Simulation summary

Calculations on N_O near the a-SiO2/a-InGaZnO4 interface (1.3 Å deep in a-InGaZnO4, measured from interface 1) with DFT (r2SCAN) (remark: one site in one model; the glass itself may hold the carrier; includes a wider rearrangement of the stack; an unsure charge correction; the same calculation in HSE06 missed its lab check) yield a +5/0 CTL referenced to the VBM of amorphous InGaZnO4 of 1.19 eV and a +5/-1 CTL referenced to the VBM of amorphous InGaZnO4 of 1.21 eV.